Computed values

Li₅ReN₄ (Pmmn, #59), (010) facet, 13.4 Å slab
functional: r²SCAN
electron affinity (EA): 1.36 eV

Ba₂Zr₃O₈ (C2/m, #12), (110) facet, 17.2 Å slab
functional: HSEsol
electron affinity (EA): 0.98 eV

Cs₃GaF₆ (R-3, #148), (11-20) facet, 10.1 Å slab
functional: GGA-PBEsol
remark: doubtful: the cells may differ in a second way, such as a distortion that only some of them made, so their differences needn't come from the stated change
electron affinity (EA): 1.69 eV

K₂SnBr₄ (C2/m, #12), (100) facet, 6.2 Å slab
functional: HSE
electron affinity (EA): 2.03 eV

Tl2RuCl2Br4 (C2/m), (110) surface, 11.3 Å film
functional: HSE
electron affinity (EA): 5.55 eV

Cs₂InCrI₆ (Fm-3m, #225), (110) facet, 12.5 Å slab
functional: GGA-PBEsol
remark: not the ground state
electron affinity (EA): 4.93 eV

Sn₂GeSi (Ama2, #40), (010) facet, 12.1 Å thick hydrogen-passivated film
functional: SG4
electron affinity (EA): 4.06 eV

Al₅P₄Sb (I-4, #82), (100) facet, 4.4 Å slab
functional: r²SCAN+rVV10
electron affinity (EA): 4.94 eV

Ga₄NPAs₂ (I-42m, #121), (100) facet, 10.6 Å slab
functional: GGA-PBEsol
electron affinity (EA): 4.51 eV

Pt₄S₃Se₅, nanosheet
functional: GGA-PBEsol
remark: doubtful
electron affinity (EA): 4.18 eV

Ba2GeNAs (P21/m), (010) surface, 10.4 Å film
functional: LDA
electron affinity (EA): 2.55 eV

LiAgC₂ (P-6m2, #187), (11-20) facet, 7.5 Å slab
functional: optB88-vdW
electron affinity (EA): 5.74 eV

MgCdZnSe3 (Imm2), (010) surface, 8.3 Å film
functional: r²SCAN
electron affinity (EA): 3.78 eV

CoAsO₄ (C2/m, #12), nanosheet, 1L
functional: TASK
electron affinity (EA): 5.64 eV

In₂SeS (P6₃mc, #186), nanosheet, 2-layer stack
functional: PBEsol+D3(BJ)
electron affinity (EA): 4.59 eV

HfGeO₄ (P4/nbm, #125), (100) facet, 7.6 Å slab
functional: r²SCAN+D3(BJ)-ATM
electron affinity (EA): 3.66 eV

sanguite (KCuCl₃), (010) facet, 13.7 Å slab
functional: GGA-PBEsol
remark: not the ground state
electron affinity (EA): 5.00 eV

Ca₃TaN₃ (Cmcm, #63), (001) facet, 10.2 Å slab
functional: HSE
electron affinity (EA): 2.23 eV

BaMgBiH (P4/nmm, #129), (100) facet, 7.1 Å slab
functional: GGA-PBEsol
electron affinity (EA): 2.87 eV

W2S3Te (Cm), sheet, 1 layer
functional: LDA
remark: doubtful
electron affinity (EA): 4.49 eV

NaSrAs (F-43m, #216), (110) facet, 15.1 Å slab
functional: r²SCAN
electron affinity (EA): 2.41 eV

BaTa₂O₆ (P-31m, #162), (11-20) facet, 10.7 Å slab
functional: AM05
electron affinity (EA): 2.79 eV

Zr₂SSeTe₂ (Pm, #6), nanosheet, 2-layer stack
functional: HSE06+D3(BJ)
remark: doubtful
electron affinity (EA): 4.76 eV

Bi₃InSb₂Te₉, nanosheet
functional: SCAN+rVV10
remark: doubtful
electron affinity (EA): 4.57 eV

In2S3 (P21/m), (100) surface, 12.4 Å film
functional: HISS
electron affinity (EA): 5.66 eV

AgBiSTe (P4/nmm), (100) surface, 4.7 Å film
functional: r²SCAN
electron affinity (EA): 4.31 eV

Sr₂MgS₃ (P-3m1, #164), (10-10) facet, 14.0 Å slab
functional: HSE
electron affinity (EA): 2.42 eV

SnGeSSe₃ (P2₁/m, #11), nanosheet, 1L
functional: HSE06+D3
electron affinity (EA): 5.36 eV

AgBS2 (C2/c), (001) surface, 9.2 Å film
functional: HSE
electron affinity (EA): 3.53 eV

cubic BaF₂ (Fm-3m, #225), (110) facet, 8.7 Å slab
functional: HISS+SOC
electron affinity (EA): 0.50 eV

CoCl₃ (P-31m, #162), nanosheet, 3-layer stack
functional: HSE
electron affinity (EA): 4.86 eV

Rb₅H₃Cl₂ (C2/m, #12), (010) facet, 4.3 Å slab
functional: r²SCAN+D4
remark: doubtful: the cells may differ in a second way, such as a distortion that only some of them made, so their differences needn't come from the stated change
electron affinity (EA): 0.49 eV